Calculated properties

rhombohedral ScZnAlO4 in R3m, +1% equibiaxial strain in (0001) / DFT (PBEsol) / length of lattice vector a 3.246 Å / lattice constant c 25.01 Å / ρ 4.394 g/cm^3 / average nearest-neighbor distance ⟨dNN⟩ 1.926 Å / shortest O–neighbor distance in the first coordination shell 1.861 Å / longest O bond length in the first coordination shell 2.134 Å
cubic AgIn in Pm-3m / r2SCAN meta-GGA / DOS within ~0.2 eV of EF 0.368 states/eV per atom / elastic stiffness constant C11 54.25 GPa / elastic stiffness constant C12 68.59 GPa / elastic stiffness constant C44 -2.51 GPa